Computed values

| formula | space group | case | method | remark | result |
|---|---|---|---|---|---|
| electron-impact fragmentation of SiFBrI gas into the cation SiFBr⁺ and the atomic anion I⁻ | - | - | PBE0-D3(BJ)//ωB97X-D3(BJ) | not checked against measurements | thermochemical threshold energy at 0 K 8.30 eV |
| aqueous species MnCl(H₂O)₅²⁺ | - | octahedrally coordinated, four unpaired electrons, S = 2 | ωB97M-V/SMD//B3LYP-D4 with no outer waters | - | intrinsic atomic orbital charge on Mn 1.67 e; intrinsic atomic orbital charge on the Cl ligand -0.47 e; mean intrinsic atomic orbital charge per water ligand 0.16 e; intrinsic atomic orbital charge on the most positive H 0.458 e; spin population on Mn 3.93 |
| amorphous indium gallium oxide with an atomic In:Ga ratio of 1:1 | - | O atom (bonded to 2 In and 1 Ga; to 3 In and 1 Ga without the defect; 2.35 Å from the defect) at an O vacancy (charge +2; the missing O was bonded to 3 In and 1 Ga; nearest metals Ga at 2.0 Å, In at 2.3 Å, In at 2.5 Å, In at 2.7 Å and In at 3.3 Å) | LAK on r2SCAN geometries | such values missed their lab check; a learned potential made the glass | quadrupole coupling C_Q of ¹⁷O 4.94 MHz |
| amorphous indium zinc oxide with an atomic In:Zn ratio of 1:5 | - | Zn atom (bonded to 4 O; 3.19 Å from the defect) at an O vacancy (charge +2; the missing O was bonded to 4 Zn; nearest metals Zn at 2.0 Å, Zn at 2.4 Å, Zn at 2.4 Å, Zn at 2.5 Å and Zn at 3.2 Å) | HSE06 on r2SCAN geometries | such values missed their lab check; a learned potential made the glass; includes a lasting rearrangement of the glass | quadrupole coupling C_Q of ⁶⁷Zn -16.1 MHz |
| amorphous HfO₂ with 6.7×10¹⁴ OH/cm² | - | reaction C5H13O2Si* + H2 → C5H14O2Si + H* at a full inhibitor layer of trimethoxy(propyl)silane (bound by Si(nPr)(OMe)3 + H* → SiC5H13O2* + CH4O; 2.5 per nm²), 1.19 nm² periodic slab model | ωB97M-V//r2SCAN+rVV10 | r2SCAN+rVV10 missed its lab check on layers' densities and losses; a higher saddle may lie on the way; one patch of a glass that a learned potential made; the reference surface relaxed to a lower form | activation barrier (from the adsorbed state) 2.11 eV; transition-state energy (relative to the separated reactants) 2.05 eV |
| C49 HfSi₂ | Cmcm | - | RPBE//rev-vdW-DF2 | not checked against measurements | harmonic free energy of formation at 200 °C -0.519 eV/atom; harmonic free energy of formation at 300 °C -0.518 eV/atom; harmonic free energy of formation at 400 °C -0.516 eV/atom |
| wurtzite CdSe | P63mc | C on Se's site, with the pure elements as reservoirs | rev-vdW-DF2 with HSE06 band edges | not checked against measurements | formation energy with Fermi level in mid gap 5.90 eV; most stable charge with Fermi level in mid gap -1 e |
| bare C54-phase TiSi₂(001) | - | MoO2Br2 adsorbed, 1.57 nm² periodic slab model | r2SCAN+rVV10 | not checked against measurements; includes a rearrangement of the surface; the slab has a lower form | molecular adsorption energy (negative if bound) -5.81 eV |
| one Mn atom on free-standing graphene with a six-atom hole (one ring) whose 6 rim atoms each carry one H | - | - | HSE06+rVV10 on r2SCAN+rVV10 geometries | not checked against measurements; assumes that the spin changes freely | barrier to pass through the sheet from where it lands 2.01 eV |
| the gas-phase dissociative electron attachment e⁻ + FeI2(CO) → FeI(CO) + I⁻ | - | - | B2GP-PLYP-D3(BJ)//ωB97X-D3(BJ) | not checked against measurements | thermochemical threshold energy at 0 K -0.97 eV |
| Te–I pair (neutral atoms, isolated) | - | lowest-energy electronic solution found, vs. two non-interacting atoms | scalar-relativistic MP2 | not checked against measurements | interaction energy (1.4 Å apart) 67.22 eV; interaction energy (1.5 Å apart) 46.04 eV; interaction energy (1.6 Å apart) 31.08 eV; interaction energy (1.8 Å apart) 12.96 eV; interaction energy (2 Å apart) 4.069 eV; interaction energy (2.2 Å apart) -0.021 eV |
| gas-phase reaction Hf(CH3O)3Cp + cyclo[CH2SiH2CH2SiH2] → Hf(CH2SiH2CH2SiH2(cyclo[CHCHCHCHCH]))(CH3O)3 | - | second reactant: a molecular model of a carbosilane ring of two Si; surface modeled: a low-k organosilicate | r2SCAN-D4//ωB97X-D3(BJ) | not checked against measurements; another of the model's groups binds in the highest saddle, which may lie too low | activation enthalpy at 298 K (from separated reactants, singlet path) 165.5 kJ/mol |
| single Mo adatom at a densely packed step edge of W(110) | - | - | transition-state theory on r2SCAN+rVV10 | this method missed its lab check on barriers; the slab's magnetism may be an artefact | rate per path of hopping along the step's foot (25 °C) 0.099 s⁻¹; rate per path of hopping along the step's foot (100 °C) 51 s⁻¹; rate per path of hopping along the step's foot (250 °C) 64000 s⁻¹; rate per path of hopping along the step's foot (400 °C) 3.3e+06 s⁻¹ |
| aqueous equilibrium [TeO(OH)5]⁻ + C6H8O7 ⇌ [Te(C6H5O7)(OH)4]⁻ + 2 H2O | - | ligand, in any protonation state: citrate | PBE0-D3(BJ)/SMD//B3LYP-D4 with 12 explicit outer waters | not checked against measurements, and ωB97M-V/SMD's mean absolute error on binding constants is 1.8 log units | log10 of the equilibrium constant at 25 °C 3.9 |
| clean TiN(100) | - | bis(cyclopentadienyl)dihydridomolybdenum adsorbed on a full inhibitor layer of butanethiol (bound by BuSH → C4H9S* + ½ H2; 5.6 per nm²), less one molecule per cell,, in-plane cell area 1.78 nm², pressure of the gas 10 Pa | transition-state theory on r2SCAN+rVV10 | not checked against measurements; the reference layer relaxed to a lower form; with estimated vibrations | log10 of the equilibrium fractional coverage by the intact molecule, ignoring reactions (250 °C) -9.1 |
| Al₅W | P6₃22 | - | RPBE | not checked against measurements | Schottky defect formation energy per formula unit (defects far apart) 8.25 eV; antisite pair formation energy (defects far apart) 2.94 eV; Al Frenkel pair formation energy (defects far apart) 5.61 eV |